Calculated properties

ordered Ga0.2Al0.8Sb (No. 160) was studied in PBE (remark: without LO-TO splitting), where its top zone-centre optical mode equals 317 cm⁻¹.
Within HSE03, Si2GeO6 (C222) is found to have a theoretical band gap of 6.41 eV.
Within PBEsol, barium zirconium oxide (No. 194) is found to have a unit-cell parameter a of 5.973 angstrom and a c lattice constant of 14.74 angstrom.
Within PBEsol, a neutral O vacancy (VO) (site 1 of 3) in ordered Sn0.75Ge0.25O2 (No. 12) (supercell of 36 atoms) is found to have a mean radial displacement of the defect's first coordination shell (positive outward) of 0.020 angstrom and a greatest distance moved by any host atom of 0.395 angstrom.
The (11-20) surface of CuPt-ordered InGaSb2 (R3m) (4.5 Å film) was studied in r2SCAN, where its surface energy σ equals 0.38 J/m².
A (100) slab of LaSbTe (No. 129) (6.5-Å-thick slab) was studied in PBEsol (remark: doubtful), where its D(E) averaged from about 0.2 eV below to about 0.2 eV above EF equals 0.771 states/eV per atom.
Within PBEsol, a substitutional Al impurity at the Si site (AlSi) in TiGeSi (No. 22) (1 out of 12) is found to have a D(E) averaged from about 0.4 eV below to about 0.4 eV above EF of 0.390 states/eV per atom.
Within r2SCAN, ordered Hf1.5Zr0.5Ga (No. 42) is found to have a D(E) averaged from about 0.4 eV below to about 0.4 eV above EF of 0.860 states/eV per atom and an energy relative to the composition-weighted average of Zr2Ga and Hf2Ga in their I4/mcm forms of 3.102 meV/atom.
Within PBEsol, the (10-10) surface of wurtzite AlAs (P63mc) (10.4 Å film) is found to have an average nearest-neighbor distance of 2.423 angstrom, a height difference between the highest and lowest nuclei in the film of 8.620 angstrom and a separation of the closest pair of atoms of 2.361 angstrom.
A (100) slab of cobalt nickel silicide CoNiSi4 (No. 59) (5.6-Å-thick slab) was studied in MACE-MPA-0 (machine-learned potential), where its surface energy σ equals 1.42 J/m².
Within PBEsol, a two-dimensional crystal of boron nitride (No. 187) (4-layer stack) (remark: doubtful) is found to have a conduction band minimum below the vacuum level of 1.78 eV. As measured, BN (cubic, F-43m) has an electron affinity of -0.3 eV.
Within PBEsol, a (101) slab of L10 PtPd (No. 123) (6.7-Å-thick slab) is found to have an average nearest-neighbor distance of 2.714 angstrom, a height difference between the highest and lowest nuclei in the film of 4.614 angstrom and a separation of the closest pair of atoms of 2.682 angstrom.